Formula	Symmetry	Functional	Result
PtS4Sb	C2/m	r2SCAN+rVV10	average QTAIM charge of Pt 0.52 e; average QTAIM charge of Sb 1.45 e; average QTAIM charge of S -0.49 e
Sc11Pd4Ga9	Cmmm	r²SCAN	average QTAIM charge of Sc 1.47 e; average QTAIM charge of Pd -1.55 e; average QTAIM charge of Ga -1.10 e
Co2Fe4GeSi	P-4m2	r²SCAN	average QTAIM charge of Fe 0.15 e; average QTAIM charge of Co -0.24 e; average QTAIM charge of Ge -0.16 e; average QTAIM charge of Si 0.06 e
Cs3Pa3Te8Zr	R-3m	r2SCAN+rVV10	average QTAIM charge of Cs 0.76 e; average QTAIM charge of Pa 1.78 e; average QTAIM charge of Zr 1.65 e; average QTAIM charge of Te -1.16 e
CaEuPBr	R3m	r2SCAN+rVV10	average QTAIM charge of Ca 1.46 e; average QTAIM charge of Eu 1.38 e; average QTAIM charge of P -1.96 e; average QTAIM charge of Br -0.88 e
NaSe2Y	R-3m	r2SCAN+rVV10	average QTAIM charge of Na 0.86 e; average QTAIM charge of Y 1.97 e; average QTAIM charge of Se -1.41 e
Y2Ni5P3	Cmc21	r²SCAN	average QTAIM charge of Y 1.74 e; average QTAIM charge of Ni -0.17 e; average QTAIM charge of P -0.87 e
KO3PdSm	C2/m	r²SCAN	average QTAIM charge of K 0.82 e; average QTAIM charge of Sm 2.16 e; average QTAIM charge of Pd 0.75 e; average QTAIM charge of O -1.24 e
AgHg2Pd3	Cmmm	r²SCAN	average QTAIM charge of Pd -0.10 e; average QTAIM charge of Ag 0.13 e; average QTAIM charge of Hg 0.09 e
Ra2MgPoO6	Fm-3m	r²SCAN	average QTAIM charge of Ra 1.62 e; average QTAIM charge of Mg 1.78 e; average QTAIM charge of Po 2.94 e; average QTAIM charge of O -1.33 e
O12P4Sb	P2_1	r²SCAN	average QTAIM charge of Sb 2.63 e; average QTAIM charge of P 3.87 e; average QTAIM charge of O -1.51 e
CsSe3V	C222_1	r2SCAN+rVV10	average QTAIM charge of Cs 0.80 e; average QTAIM charge of V 1.43 e; average QTAIM charge of Se -0.74 e
CaSe4Sn2	Cmcm	r2SCAN+rVV10	average QTAIM charge of Ca 1.52 e; average QTAIM charge of Sn 1.16 e; average QTAIM charge of Se -0.96 e
Ca5Ge2P	I4/mcm	r²SCAN	average QTAIM charge of Ca 1.31 e; average QTAIM charge of Ge -1.95 e; average QTAIM charge of P -2.24 e
Ti3MnB4	Pmmm	r²SCAN	average QTAIM charge of Ti 1.46 e; average QTAIM charge of Mn -0.68 e; average QTAIM charge of B -0.93 e
InTi5Zn6	Immm	r²SCAN	average QTAIM charge of Ti 1.02 e; average QTAIM charge of Zn -0.81 e; average QTAIM charge of In -0.26 e
Ag2Y5	C2/c	r²SCAN	average QTAIM charge of Y 1.10 e; average QTAIM charge of Ag -2.75 e
In2Mg4NiPt	P-6m2	r²SCAN	average QTAIM charge of Mg 1.49 e; average QTAIM charge of Ni -2.18 e; average QTAIM charge of Pt -3.03 e; average QTAIM charge of In -0.37 e
La4PSe3	Cmmm	r2SCAN+rVV10	average QTAIM charge of La 1.59 e; average QTAIM charge of P -1.92 e; average QTAIM charge of Se -1.47 e
K2ScTe4U	P2/m	r2SCAN+rVV10	average QTAIM charge of K 0.79 e; average QTAIM charge of Sc 1.72 e; average QTAIM charge of U 1.70 e; average QTAIM charge of Te -1.25 e
CuOsCl6	C2/m	r2SCAN+U+rVV10	average QTAIM charge of Cu 1.00 e; average QTAIM charge of Os 1.50 e; average QTAIM charge of Cl -0.42 e
C2Cl9Pr5	P-1	r²SCAN	average QTAIM charge of Pr 1.95 e; average QTAIM charge of C -1.35 e; average QTAIM charge of Cl -0.78 e
N2Ti5	C2/c	r²SCAN	average QTAIM charge of Ti 0.81 e; average QTAIM charge of N -2.02 e
AlF5LiNa	C2/c	r²SCAN	average QTAIM charge of Na 0.92 e; average QTAIM charge of Li 0.91 e; average QTAIM charge of Al 2.64 e; average QTAIM charge of F -0.89 e
Dy3WO6(BO3)	P63	r²SCAN	average QTAIM charge of Dy 2.27 e; average QTAIM charge of W 3.11 e; average QTAIM charge of B 2.40 e; average QTAIM charge of O -1.37 e
WMo3Te6Se2	P3m1	r2SCAN+rVV10	average QTAIM charge of W 0.71 e; average QTAIM charge of Mo 0.81 e; average QTAIM charge of Te -0.33 e; average QTAIM charge of Se -0.57 e
Na2O3S	P-3	r²SCAN	average QTAIM charge of Na 0.89 e; average QTAIM charge of S 2.58 e; average QTAIM charge of O -1.45 e
FeRh2	Cm	r²SCAN	average QTAIM charge of Fe 0.58 e; average QTAIM charge of Rh -0.29 e
YRh4Ge2	Pnma	r²SCAN	average QTAIM charge of Y 1.75 e; average QTAIM charge of Rh -0.58 e; average QTAIM charge of Ge 0.28 e
Al3Au2CuZr3	P-62m	r²SCAN	average QTAIM charge of Zr 1.63 e; average QTAIM charge of Cu -2.42 e; average QTAIM charge of Au -2.83 e; average QTAIM charge of Al 1.07 e
Au6ScZr	Pmm2	r²SCAN	average QTAIM charge of Sc 1.73 e; average QTAIM charge of Zr 1.88 e; average QTAIM charge of Au -0.60 e
Hf2N2Se	P-3m1	r²SCAN	average QTAIM charge of Hf 2.36 e; average QTAIM charge of N -1.75 e; average QTAIM charge of Se -1.24 e